Simulation summary

Crystal & Symmetry & System & Functional & Remark & Result \\
\hline
diamond cubic elemental silicon & Fd-3m & substitutional arsenic atom complexed with an interstitial fluorine atom, charge +1, spin 1/2, about Cs symmetry, nucleus: Si with 4 Si at 2.34 to 2.35 Å, 5.59 Å from the atom with the most spin & DD-PBE0 on HSE06 geometries & this charge is never the stable one; probably depends on the cell's size & site spin magnetisation (Voronoi-cell integration) 0.012 electrons \\
β-trisilicon tetranitride & - & nitrogen vacancy complexed with an interstitial hydrogen atom, charge -1, spin 1/2, on the N site with 3 Si at a mean 1.74 Å, about C1 symmetry, nucleus: Si with 4 N at 1.71 to 1.74 Å, 5.48 Å from the atom with the most spin & HSE06 & this charge is never the stable one & site spin magnetisation (Voronoi-cell integration) 0.011 electrons; integrated s spin density inside the atomic PAW sphere 0.004 electrons; atomic p spin population ρp (PAW sphere) 0.005 electrons; d-orbital spin population in the atom's PAW sphere 0.001 electrons \\
4H-carborundum & - & substitutional iron impurity at the silicon site, 4H polytype, charge -1, spin 5/2, on the hexagonal site of Si, about C3v symmetry, nucleus: C with 4 Si at 1.87 to 1.89 Å, 4.77 Å from the atom with the most spin, mean of 6 alike & r2SCAN on HSE06 geometries & - & site spin magnetisation (Voronoi-cell integration) 0.018 electrons \\
diamond-cubic germanium & - & monovacancy, at the measured lattice, charge -3, spin 1/2, about C1 symmetry, nucleus: Ge with 4 Ge at 2.46 to 2.53 Å, 2.53 Å from the atom with the most spin & HSE06 & probably depends on the cell's size; sensitive to the k-mesh & site spin magnetisation (Voronoi-cell integration) 0.063 electrons; integrated s spin density inside the atomic PAW sphere 0.007 electrons; atomic p spin population ρp (PAW sphere) 0.029 electrons; d-orbital spin population in the atom's PAW sphere 0.002 electrons \\
monoclinic HfO2 & P21/c & interstitial Ni, charge +1, spin 1/2, about Ci symmetry, nucleus: Hf with 7 O at 2.03 to 2.28 Å, 4.72 Å from the atom with the most spin, mean of 2 alike & r2SCAN on HSE06 geometries & - & site spin magnetisation (Voronoi-cell integration) -0.001 electrons \\
α-Al2O3 & R-3c & As on Al's site, charge -3, spin 1/2, about C1 symmetry, nucleus: Al with 6 O at 1.85 to 2.02 Å, 2.67 Å from the atom with the most spin & HSE06 & this charge is never the stable one & site spin magnetisation (Voronoi-cell integration) 0.053 electrons; integrated s spin density inside the atomic PAW sphere 0.002 electrons; atomic p spin population ρp (PAW sphere) 0.007 electrons; d-orbital spin population in the atom's PAW sphere 0.008 electrons \\
orthorhombic disilicon dinitride oxide (Si₂N₂O) & Cmc2₁ & substitutional iron impurity at the silicon site, charge -2, spin 2, about C1 symmetry, nucleus: Fe with 1 O at 1.88 Å and 3 N at 1.98 Å, part of the defect and with the most spin & PBEsol on HSE06 geometries & - & site spin magnetisation (Voronoi-cell integration) 3.424 electrons \\
tetragonal hafnium(IV) silicate (HfSiO₄) & I4₁/amd & oxygen divacancy, charge -1, spin 1/2, about C1 symmetry, nucleus: Hf with 6 O at 2.13 to 2.58 Å, with the most spin & DD-PBE0 on HSE06 geometries & this charge is never the stable one & site spin magnetisation (Voronoi-cell integration) 0.347 electrons \\
α-quartz SiO2 & P3221 & vacancy of O next to a vacancy of O, charge +1, spin 1/2, about C1 symmetry, nucleus: Si with 4 O at 1.58 to 1.81 Å, part of the defect, 4.85 Å from the atom with the most spin & DD-PBE0 on HSE06 geometries & this charge is never the stable one & site spin magnetisation (Voronoi-cell integration) 0.000 electrons \\